Simulation summary

| formula | space group | case | functional | remark | result |
|---|---|---|---|---|---|
| Tl3TeCl | C2/m | - | rVV10 | without LO-TO splitting | top zone-centre optical mode 128 cm-1 |
| LaCu₄In | F4̄3m | (001) plane strained biaxially by +2% | r2SCAN+D3(BJ) | - | E_strained − E_unstrained 5.329 meV atom⁻¹; ⟨σ∥⟩ (tension positive) 2.452 GPa |